First-principles data

one Ta atom on free-standing monolayer 1T-TiS2 with one S vacancy in the upper face / HSE06+rVV10 on r²SCAN+rVV10 geometries (remark: not checked against measurements; the atom pulls one of the sheet's from its place; assumes that the spin changes freely) / energy barrier for passing through the monolayer from its lowest-energy site: 1.63 eV
single Al atom on freestanding 1H-MoTe<sub>2</sub> monolayer with an Te divacancy formed by removing the top and bottom Te atoms of one column / HSE06+rVV10 on r²SCAN+rVV10 geometries (remark: not checked against measurements; may not be converged; leaving the opening costs more) / energy barrier for passing through the monolayer from its lowest-energy site: 1.24 eV
lone Hf atom on a substrate-free pristine 1T-SnS<sub>2</sub> single layer / RPBE on r²SCAN+rVV10 geometries (remark: not checked against measurements; assumes that the spin changes freely) / energy barrier for passing through the monolayer from its lowest-energy site: 3.78 eV
one Au atom on free-standing monolayer 1H-MoS2 with a 21.8° tilt boundary of pentagons and heptagons, with S-S bonds / r²SCAN+rVV10 (remark: not checked against measurements) / energy barrier for passing through the monolayer from its lowest-energy site: 1.17 eV
isolated Co atom on suspended defect-free single-layer 2H-WSe<sub>2</sub>, strained 6% biaxially in tension / rev-vdW-DF2 on r²SCAN+rVV10 geometries (remark: not checked against measurements; may not be converged; assumes that the spin changes freely) / energy barrier for passing through the monolayer from its lowest-energy site: 1.19 eV
single Mg atom on suspended single-layer InSe with one V_Se in the top face / r²SCAN+rVV10 (remark: not checked against measurements; leaving the opening costs more; a lower state that displaces an atom of the sheet isn't counted) / energy barrier for passing through the monolayer from its lowest-energy site: 1.00 eV
lone Cr atom on a substrate-free pristine 1T-PtSe<sub>2</sub> single layer / rev-vdW-DF2 on r²SCAN+rVV10 geometries (remark: not checked against measurements; may not be converged; assumes that the spin changes freely) / energy barrier for passing through the monolayer from its lowest-energy site: 1.24 eV
lone Co atom on a substrate-free pristine InSe single layer / rev-vdW-DF2 on r²SCAN+rVV10 geometries (remark: not checked against measurements) / energy barrier for passing through the monolayer from its lowest-energy site: 1.10 eV
lone Mo atom on a substrate-free pristine 1T-PtS<sub>2</sub> single layer / RPBE on r²SCAN+rVV10 geometries (remark: not checked against measurements) / energy barrier for passing through the monolayer from its lowest-energy site: 2.08 eV
one Nb atom on free-standing pristine monolayer 1H-MoTe2 / HSE06+rVV10 on r²SCAN+rVV10 geometries (remark: not checked against measurements; the top is a crossing of two electronic states; assumes that the spin changes freely) / energy barrier for passing through the monolayer from its lowest-energy site: 4.33 eV
one Ta atom on free-standing monolayer 1H-MoTe2 with one Mo vacancy / RPBE on r²SCAN+rVV10 geometries (remark: not checked against measurements; leaving the opening costs more) / energy barrier for passing through the monolayer from its lowest-energy site: 7.23 eV
single Cr atom on suspended single-layer GaSe with one V_Se in the top face / rev-vdW-DF2 on r²SCAN+rVV10 geometries (remark: not checked against measurements; the highest hop lies on one face, not in the crossing; leaving the opening costs more) / energy barrier for passing through the monolayer from its lowest-energy site: 2.43 eV
lone Fe atom on a substrate-free pristine 1T-PtS<sub>2</sub> single layer / HSE06+rVV10 on r²SCAN+rVV10 geometries (remark: not checked against measurements; assumes that the spin changes freely) / energy barrier for passing through the monolayer from its lowest-energy site: 1.96 eV
lone Mn atom on a substrate-free pristine 1T-PtSe<sub>2</sub> single layer / HSE06+rVV10 on r²SCAN+rVV10 geometries (remark: not checked against measurements; may not be converged; assumes that the spin changes freely) / energy barrier for passing through the monolayer from its lowest-energy site: 1.77 eV
one Ru atom on free-standing monolayer 1H-MoS2 with a 21.8° tilt boundary of pentagons and heptagons, with S-S bonds / HSE06+rVV10 on r²SCAN+rVV10 geometries (remark: not checked against measurements; assumes that the spin changes freely; leaving the opening costs more) / energy barrier for passing through the monolayer from its lowest-energy site: 1.75 eV
one Al atom on a free-standing trigonal-prismatic (1H) MoS<sub>2</sub> monolayer with two adjacent S top-bottom pairs missing / RPBE on r²SCAN+rVV10 geometries (remark: not checked against measurements; leaving the opening costs more) / energy barrier for passing through the monolayer from its lowest-energy site: 1.38 eV
one Zr atom on free-standing graphene with a divacancy whose 4 rim atoms each carry one H / RPBE on r²SCAN+rVV10 geometries (remark: not checked against measurements; leaving the opening costs more; a lower state that displaces an atom of the sheet isn't counted) / energy barrier for passing through the monolayer from its lowest-energy site: 1.50 eV
single Ti atom on free-standing monolayer 1H-MoTe<sub>2</sub> with one Te of the top layer substituted by O / r²SCAN+rVV10 (remark: not checked against measurements; assumes that the spin changes freely) / energy barrier for passing through the monolayer from its lowest-energy site: 3.83 eV
lone Rh atom on a substrate-free pristine 1T-PtS<sub>2</sub> single layer / HSE06+rVV10 on r²SCAN+rVV10 geometries (remark: not checked against measurements; may not be converged) / energy barrier for passing through the monolayer from its lowest-energy site: 2.45 eV
single Pt atom on freestanding pristine monolayer MoTe<sub>2</sub> in the 1H phase / r²SCAN+rVV10 (remark: not checked against measurements) / energy barrier for passing through the monolayer from its lowest-energy site: 1.42 eV
one Au atom on free-standing pristine monolayer GaS / rev-vdW-DF2 on r²SCAN+rVV10 geometries (remark: not checked against measurements) / energy barrier for passing through the monolayer from its lowest-energy site: 1.69 eV
one Li atom on a free-standing h-BN sheet, one layer thick, with a 21.8° grain boundary built from 5-7 dislocation cores with N-N bonds / rev-vdW-DF2 on r²SCAN+rVV10 geometries (remark: not checked against measurements) / energy barrier for passing through the monolayer from its lowest-energy site: 2.23 eV
isolated Ru atom on suspended defect-free single-layer 2H-WSe<sub>2</sub>, strained 6% biaxially in tension / RPBE on r²SCAN+rVV10 geometries (remark: not checked against measurements) / energy barrier for passing through the monolayer from its lowest-energy site: 1.13 eV
single Hf adatom on suspended graphene with a tetravacancy made by removing one C atom and its three neighbours, each of its 6 edge atoms terminated by one H / HSE06+rVV10 on r²SCAN+rVV10 geometries (remark: not checked against measurements; assumes that the spin changes freely; leaving the opening costs more; a lower state that displaces an atom of the sheet isn't counted) / energy barrier for passing through the monolayer from its lowest-energy site: 0.24 eV
single Fe atom on suspended single-layer GaSe with one V_Se in the top face / RPBE on r²SCAN+rVV10 geometries (remark: not checked against measurements; leaving the opening costs more) / energy barrier for passing through the monolayer from its lowest-energy site: 2.45 eV
one zinc atom on an unsupported 1T-PtS<sub>2</sub> monolayer with two sulfur vacancies, one on each side, at the closest possible distance / r²SCAN+rVV10 (remark: not checked against measurements; the empty opening is metastable) / energy barrier for passing through the monolayer from its lowest-energy site: 1.03 eV
single In atom on unsupported 1H-phase MoTe<sub>2</sub> monolayer with one Mo atom removed / RPBE on r²SCAN+rVV10 geometries (remark: not checked against measurements; assumes that the spin changes freely; leaving the opening costs more) / energy barrier for passing through the monolayer from its lowest-energy site: 1.25 eV
one Ir atom on free-standing monolayer GaS with one S vacancy in the upper face / HSE06+rVV10 on r²SCAN+rVV10 geometries (remark: not checked against measurements; the highest hop lies on one face, not in the crossing) / energy barrier for passing through the monolayer from its lowest-energy site: 6.07 eV
single Mn atom on freestanding pristine monolayer MoTe<sub>2</sub> in the 1H phase / rev-vdW-DF2 on r²SCAN+rVV10 geometries (remark: not checked against measurements) / energy barrier for passing through the monolayer from its lowest-energy site: 2.95 eV
one molybdenum atom on an unsupported 1T-TiS<sub>2</sub> monolayer with two sulfur vacancies, one on each side, at the closest possible distance / RPBE on r²SCAN+rVV10 geometries (remark: not checked against measurements; the empty opening is metastable; assumes that the spin changes freely; a lower state that displaces an atom of the sheet isn't counted) / energy barrier for passing through the monolayer from its lowest-energy site: 1.73 eV
one Rh atom on free-standing pristine monolayer 1H-MoS2, at 6% biaxial tension / rev-vdW-DF2 on r²SCAN+rVV10 geometries (remark: not checked against measurements) / energy barrier for passing through the monolayer from its lowest-energy site: 1.26 eV
one Mo atom on free-standing monolayer 1H-MoS2 with Re in place of one Mo / rev-vdW-DF2 on r²SCAN+rVV10 geometries (remark: not checked against measurements; assumes that the spin changes freely; a lower state that displaces an atom of the sheet isn't counted) / energy barrier for passing through the monolayer from its lowest-energy site: 2.53 eV